crystal	symmetry	system	method	remark	result
amorphous Si3N4 with NH2 and NH surface densities of 4.3 and 4.3 nm⁻²	-	etch step (*N)2(*NH)SiF + HF(g) + HF(g) → (*N)2SiF2 + *NH2 + HF(g) (HF breaking the Si-N back bond (to *NH), with a second HF as the proton's relay), cleavage of the 1.70 Å bond of the Si initially coordinated by F at 1.61 Å and N at 1.70, 1.78 and 1.82 Å, cell area 1.16 nm²	r2SCAN+rVV10	a proton is already shared or passed in the adsorbed state; one patch of a glass that a learned potential made; one site of one small amorphous model; the surface is metastable, as it has a lower form	vibrational zero-point term in the energy of co-adsorption of both unreacted molecules 0.17 eV
beta-Ga2O3	C2/m	complex of interstitial Li and a Fe dopant on a Ga site (Li_{i}–Fe_{Ga}), charge +1, spin 5/2, on the Ga site with 6 O at a mean 2.00 Å, about C1 symmetry, nucleus: Li with 4 O at 1.74 to 2.23 Å and 3 Ga at 2.31 to 2.60 Å, part of the defect, 3.68 Å from the atom with the most spin	PBEsol on HSE06 geometries	-	isotropic hyperfine constant a(⁷Li) 1.14 MHz; anisotropic ⁷Li hyperfine constant b (A∥ = a + 2b) 0.68 MHz; nuclear quadrupole coupling constant of lithium-7 -0.40 MHz; integrated spin magnetization in the atom's Voronoi volume 0.009 electrons
In-Ga-Zn oxide (amorphous, 4:1:1 metal atomic ratio)	-	H atom (neighbours Zn at 1.59 Å (which has 3 O), In at 1.86 Å (4 O); nearest O at 2.27 and 2.51 Å) at an O vacancy with one H 2.9 Å away (charge 0; as H on metal; the missing O was bonded to 3 In and 1 Zn; the metals nearest to the vacant site are In at 2.1 Å, In at 2.2 Å, Zn at 2.3 Å, In at 2.3 Å and In at 3.6 Å)	HSE06 on r2SCAN geometries	a learned potential made the glass; it may ionize in a larger cell; this form is never the stable one in HSE06	s contribution to the local spin moment in the PAW sphere 0.006 electrons
AlSb	F-43m	recoiling Sb atom, bonded to 4 Al, 144-atom cell at 0 K, kicked along [0.32 -0.48 1], 26° from pointing at a bonded neighbour, on a line that passes 1.2 Å from the Al atom 2.4 Å ahead, one trajectory after a recoil of 14.3 eV	PBEsol on r2SCAN geometries	not checked against measurements	stored defect energy after relaxation 3.81 eV
otherwise adsorbate-free InP(110) surface	-	reaction Al(CH3)2* → AlCH3* + CH3* (decomposition of an adsorbed fragment; the group's CH3 moves to a surface In atom that is bonded to its site, and its Al atom bonds to a surface P atom that is two bonds from its site) at two bonded surface atoms (In-CH3 and P-Al(CH3)2), 1.47 nm² surface cell	r2SCAN+rVV10	the surface rearranged as it relaxed	ΔZPE of the activation barrier, relative to the path's initial state -0.01 eV
the aqueous cleavage of the Al-N bond of AlCl2(H2O)-NHAl(OH)2(H2O) (a cluster model of AlN) by acid hydrolysis with H3O⁺	-	3 further explicit waters, etchant at 1 mol/L, hydrolysis	ωB97M-V/SMD//B3LYP-D4	this method missed its lab check; the metal has fewer neighbors than in many solids, so may react far more easily than its film; the metal may hold too few waters; ωB97M-V's barriers on metals are below measured ones; forms with a further bridge, which can be much lower, were left out	gas-phase electronic term ΔE‡_gas of the Gibbs energy of activation at 25 °C 132.0 kJ/mol; implicit solvation term in ΔG‡ (25 °C) -80.5 kJ/mol; zero-point energy contribution to the Gibbs free energy of activation at 25 °C -9.3 kJ/mol; thermal enthalpy term in the activation free energy at 25 °C 2.0 kJ/mol; contribution of the entropy of activation to ΔG‡ at 25 °C (−TΔS‡) -3.8 kJ/mol
encounter complex for gas-phase conversion of ZrH3Cl and AlH3 into ZrH4 and AlH2Cl by ligand exchange	-	in the singlet electronic state	ωB97X-D3(BJ)	-	Zr–Cl distance (bond broken in the reaction) 2.34 Å; Mayer bond order for the zirconium–chlorine bond that undergoes cleavage in the reaction 1.07; Al–H distance (bond broken in the reaction) 1.67 Å; Mayer bond order for the aluminum–hydrogen bond that undergoes cleavage in the reaction 0.62; Zr-H internuclear distance for the bond formed in going from reactants to products 2.08 Å; MBO of the Zr–H bond that forms in the reaction 0.35
a-InGaZnO4 (cooling rate 3 K/ps)	-	In atom (bonded to 5 O; 3.29 Å from the defect) at an O vacancy (charge +2; the missing O was bonded to 1 In and 1 Ga; nearest metals In at 2.3 Å, Zn at 2.9 Å, Ga at 3.1 Å, In at 3.2 Å and In at 3.3 Å)	HSE06 on r2SCAN geometries	such values missed their lab check, which had only other elements; a learned potential made the glass; includes a lasting rearrangement of the glass	¹¹⁵In nuclear quadrupole coupling constant (C_Q) -213 MHz
alpha-quartz SiO2	P3221	vacancy of Si next to interstitial H, in its lowest form at each charge	HSEsol	not checked against measurements	donor level (0/1+) above Ev 2.50 eV
Al(CH3CH(CH2)CH3)2(iPr-amd) adsorbed on Al-terminated Ni2Al3(10-11)	-	iPr-amd: N,N'-diisopropylacetamidinate	rev-vdW-DF2	this method missed its lab check on binding energies; some starts fell apart, so it may be short-lived	adsorption free energy in the harmonic approximation at 200 °C and 10 Pa 0.11 eV; adsorption free energy in the harmonic approximation at 300 °C and 10 Pa 0.48 eV; adsorption free energy in the harmonic approximation at 400 °C and 10 Pa 0.84 eV
SiH2Cl adsorbed on Si-terminated MnP-type RhSi(011) (axes b < a < c) precovered with 20.2 Rh per nm²	-	1.58 nm² cell	rev-vdW-DF2	a bond is so stretched that an adsorbate may be little more than its pieces; an adsorbed state may be short-lived	nearest-neighbour Si_ads–Rh_surf distance 2.30 Å; nearest-neighbour H_ads–Rh_surf distance 1.62 Å; intramolecular Si–H bond length of the adsorbed species 1.80 Å; intramolecular Si–Cl bond length of the adsorbed species 2.07 Å
Nb3B4	Immm	(011) surface orientation, in-plane transport direction orthogonal to [100], no grain boundaries, purely diffuse surface scattering	r2SCAN + a Boltzmann size-effect model	not checked against measurements; its bulk resistivity comes from a calculation that missed its lab check	electrical resistivity as a 5 nm thin film at 295 K 23.3 uOhm cm; electrical resistivity as a 10 nm thin film at 295 K 17.4 uOhm cm; electrical resistivity as a 20 nm thin film at 295 K 14.2 uOhm cm